Computed values

PBEsol at r2SCAN's lattice gives Na_Ga in gallium nitride (GaN) (charge 0, Cs but nearly C3v symmetry) a mean Na–N distance (defect Na to 4 N neighbours) of 2.213 angstrom.
RPBE on rescaled r2SCAN geometries gives Brᵢ in purple plague (AuAl₂) [Fm-3m, cubic] (under 1 bar of Br2, if no compound forms) (remark: not checked against measurements; the lowest interstitial has a host atom off its site, which may take a high barrier to reach; in the undisturbed crystal it would dissolve less, bind to vacancies much more strongly and perhaps move faster) a log₁₀ solubility of Br (Br/host atomic ratio) at 100 °C of -47.0, a log₁₀ solubility of Br (Br/host atomic ratio) at 400 °C of -27.8 and a log₁₀ solubility of Br (Br/host atomic ratio) at 800 °C of -18.8.
RPBE ΔSCF on r2SCAN+rVV10 geometries predicts that a Si atom (in C3H9Si; bonded to 3 C, and to 3 Ta of the surface) of reacted SiHMe3 (split into C3H9Si (on Ta) and H (on Ta)) on bare Ta(110) (coverage 0.81 per nm²) (remark: its lab check passed, but had no case like this; other products may be lower) has a Si 2p3/2 BE (vs. EF, one-point calibration to experiment) of 99.85 eV.
RPBE//rev-vdW-DF2 gives cyclo[C(O)CCHCH₂CHCCH₂CH₂](ads) → CCHCH₂CHCCH₂CH₂CO(ads) on Pt(111) an activation energy (Ea) relative to the adsorbed reactant state of 1.00 eV.
r2SCAN gives an In atom (bonded to 5 O; to 6 O without the defect; 2.45 Å from the defect) at an O vacancy (charge 0; the missing O was bonded to 1 In, 1 Ga and 1 Zn; nearest metals Ga at 1.7 Å, Zn at 1.9 Å, In at 2.4 Å, Zn at 3.0 Å and Zn at 3.5 Å) in amorphous InGaZnO_x (In/Ga/Zn molar ratio 4/2/3) (remark: not checked against measurements; a learned potential made the glass; with the core hole its sign may differ) an In 1s XPS binding energy shift (initial-state approximation) referenced to the mean of all In sites in the defect-free film of 0.58 eV and a defect-induced initial-state shift in the In 1s binding energy of the same atom of 0.35 eV.
rev-vdW-DF2 on r2SCAN+rVV10 geometries gives the reaction Nb-O + CH3OH → Nb-OCH3 + H-O of one molecule with one Nb-O bond in amorphous phase of Nb₂O₅ (at one 2.05 Å bond picked as typical, with the attacked Nb bonded to 7 O, and the leaving O to 2 Nb at an angle of 110° to the bond) (remark: not checked against measurements; a learned potential made the glass; other bonds change too; the search is unsure in glasses with a metal) an energy of the pre-reaction complex relative to the gas-phase molecule and the bare glass of -0.40 eV.
HSE06-D3//r2SCAN+rVV10 predicts that HNMe2 adsorbed on bare anatase TiO2(001) (coverage 0.78 per nm², intact) (remark: the real surface's reconstruction is left out; the surface is metastable, as it has a lower form; a bond of the surface opens) has an adsorption energy (negative if bound) of -2.23 eV.
r2SCAN predicts that an In atom (bonded to 5 O at 2.04 to 2.22 Å) in amorphous In-Ga oxide (In:Ga = 3:1) (defect-free, quenched sample 5) (remark: such values missed their lab check, which had only other elements; a learned potential made the glass) has a ¹¹⁵In quadrupolar coupling constant C_Q of 279 MHz and a η (EFG) of 0.60.
transition-state theory on PBEsol with r2SCAN+rVV10's prefactor predicts that a single P adatom on Mg(0001) (remark: the same calculation in r2SCAN+rVV10 missed its lab check on barriers) has a Γ_hop per path in the easiest direction at 25 °C of 1.5e+09 s⁻¹, a Γ_hop per path in the easiest direction at 100 °C of 7.8e+09 s⁻¹, a Γ_hop per path in the easiest direction at 250 °C of 5.1e+10 s⁻¹ and a Γ_hop per path in the easiest direction at 400 °C of 1.4e+11 s⁻¹.
PBEsol on r2SCAN geometries gives one Sc interstitial in porous carbon-doped oxide (SiCOH) with a methyl-to-Si ratio of 2/3 (charge +2, Fermi level at mid-gap, mean over cells' lowest sites) (remark: not checked against measurements; the glass is a bond-switching model) an incorporation energy with respect to bulk Sc of 1.19 eV and a solution energy relative to a free scandium atom of -3.34 eV.
r2SCAN gives the (Be_Al + Hf_Al) complex in aluminum nitride (AlN) (in its lowest form at each charge) (remark: not checked against measurements) a relaxation volume in charge state 0 of 3.0 Å^3, a rate of change of formation energy with (001) in-plane biaxial tensile strain at charge 0 of -134 meV/%, a dE_f/dε for uniaxial stress ∥ [100] (ε > 0 in tension, q = 0, min. over orientations) of -48 meV/% and a highest slope of formation energy vs. tensile strain among defect orientations, uniaxial stress along [100], charge 0 of -46 meV/%.
RPBE on rescaled r2SCAN geometries predicts that Cl at a vacancy trap on the N sublattice of vanadium nitride (VN) [P-6m2, hexagonal] (Cl next to 6 V and 8 N) (remark: not checked against measurements; the lowest interstitial has a host atom off its site, which may take a high barrier to reach; in the undisturbed crystal it would dissolve less, bind to vacancies much more strongly and perhaps move faster; the small cell strains the interstitial, raising its energy) has a ZPE-uncorrected E_bind(Cl_i–vacancy) with attraction taken as positive of 7.37 eV and a trapping energy of interstitial chlorine at the vacancy (positive if trapping is favourable, including r2SCAN zero-point energy) of 7.37 eV.
LAK on r2SCAN geometries gives an In atom (with a share of the trapped electrons; neighbours O at 2.13, 2.22, 2.25 and 2.27 Å; nearest metal In at 3.02 Å; 1.81 Å from the defect) at an O vacancy (charge 0; the missing O was bonded to 3 In; nearest metals In at 1.8 Å, In at 1.9 Å, In at 2.2 Å, Zn at 3.4 Å and Zn at 3.5 Å) in amorphous In-Zn-O with In:Zn = 5:1 (remark: such values missed their lab check, which had only other elements; a learned potential made the glass; it may ionize in a larger cell; includes a lasting rearrangement of the glass) a ¹¹⁵In quadrupolar coupling constant C_Q of -158 MHz and a η (EFG) of 0.26.
r2SCAN gives N_O-H complex near the a-HfO₂/a-InGaZn₄O₇ interface (6.7 Å into the amorphous InGaZn4O7 from interface 1) (remark: one site in one model; shallow levels aren't counted; the passivant doesn't stay bonded at the defect; includes a wider rearrangement of the stack; a more oxidized form may be more stable; its depth differs with its charge) an energetically favored charge state with the Fermi level at the top of the valence band of amorphous InGaZn₄O₇ of 6 e.
ωB97X-D3(BJ) predicts that the gas-phase ligand-exchange TS for WH₂Cl₃ + SiH₄ → WH₃Cl₂ + SiH₃Cl (doublet path) has an unsigned imaginary frequency νi of 240 cm^-1, a tungsten–silicon interatomic distance for the additional bond joining the reactants of 3.07 angstrom, a MBO(W–Si) for the additional bond between reactants 1 and 2 of 0.24, a Hirshfeld fragment charge (first reactant) of -0.03 e and a total spin population on the atoms of the first reactant of 1.01.
r2SCAN on r2SCAN+rVV10 geometries gives a surface Rh atom (bonded to 9 Rh, and to Ga of the adsorbate; level with the adsorbate-free surface's top heavy atom) beside intact adsorbed GaCl3 on bare Rh(111) surface (coverage 1.01 per nm²) (remark: at best metastable, as a reacted form is lower) a ground-state q_Bader(Rh) of -0.26 e and a Bader charge of Rh with the core hole (hole charge included) of -0.35 e.